* SrCuScSe3 [Cmcm]: r2SCAN meta-GGA calculated Kane energy of the transition across the least direct gap 0.03 eV
* CuAsP [P21/c]: r²SCAN, of the electrons alone, at long wavelengths refractive index 4.130, birefringence 0.287
* CLYC (Cs2LiYCl6): r²SCAN+rVV10 density 3.40 g/cm³, energy above competing phases -28 meV/atom, cohesive energy 4.08 eV/atom; vs experiment: density = 3.31 g/cm³
* Th2N2Se [P-3m1]: r²SCAN+rVV10 formation energy -2.24 eV/atom